{"compound": "monoclinic CrNb2O6", "space_group": "C2/c", "method": "r2SCAN+U", "mean on site force constant (Cr) [N/m]": 237, "mean on site force constant (Nb) [N/m]": 484, "mean on site force constant (O) [N/m]": 221}
{"compound": "cubic Cu7Al", "space_group": "Fm-3m", "method": "r²SCAN", "mean on site force constant (Cu) [N/m]": 110, "mean on site force constant (Al) [N/m]": 131}
{"compound": "orthorhombic BaSr2As4", "space_group": "Fdd2", "method": "r2SCAN+rVV10", "mean on site force constant (Ba) [N/m]": 79, "mean on site force constant (Sr) [N/m]": 66, "mean on site force constant (As) [N/m]": 94}
{"compound": "monoclinic Sn3SeS3", "space_group": "P21/m", "method": "r2SCAN+rVV10", "mean on site force constant (Sn) [N/m]": 105, "mean on site force constant (Se) [N/m]": 95, "mean on site force constant (S) [N/m]": 95}
{"compound": "monoclinic NiCo2SiO4", "space_group": "Cm", "method": "r2SCAN+U", "mean on site force constant (Ni) [N/m]": 138, "mean on site force constant (Co) [N/m]": 134, "mean on site force constant (Si) [N/m]": 675, "mean on site force constant (O) [N/m]": 279}
{"compound": "BaVO3", "space_group": "P1", "method": "r2SCAN+U", "mean on site force constant (Ba) [N/m]": 112, "mean on site force constant (V) [N/m]": 334, "mean on site force constant (O) [N/m]": 170}
{"compound": "rhombohedral Ba3Mn2O8 (barium hypomanganate)", "space_group": "R-3m", "method": "r2SCAN+U", "mean on site force constant (Ba) [N/m]": 90, "mean on site force constant (Mn) [N/m]": 682, "mean on site force constant (O) [N/m]": 206}
{"compound": "monoclinic Rb2Hg2PdCl8", "space_group": "C2/m", "method": "r2SCAN+rVV10", "mean on site force constant (Rb) [N/m]": 30, "mean on site force constant (Hg) [N/m]": 131, "mean on site force constant (Pd) [N/m]": 231, "mean on site force constant (Cl) [N/m]": 77}
{"compound": "pyrochlore Pt2In2O7", "method": "r²SCAN", "mean on site force constant (Pt) [N/m]": 730, "mean on site force constant (In) [N/m]": 193, "mean on site force constant (O) [N/m]": 266}
{"compound": "orthorhombic NbIrS4", "space_group": "Pmn21", "method": "r2SCAN+rVV10", "mean on site force constant (Ir) [N/m]": 369, "mean on site force constant (Nb) [N/m]": 253, "mean on site force constant (S) [N/m]": 178}
{"compound": "orthorhombic In2RhS4", "space_group": "Imma", "method": "r²SCAN", "mean on site force constant (In) [N/m]": 114, "mean on site force constant (Rh) [N/m]": 208, "mean on site force constant (S) [N/m]": 129}
{"compound": "monoclinic Ba2NdRuO6", "space_group": "C2/m", "method": "r²SCAN", "mean on site force constant (Ba) [N/m]": 78, "mean on site force constant (Nd) [N/m]": 244, "mean on site force constant (Ru) [N/m]": 538, "mean on site force constant (O) [N/m]": 158}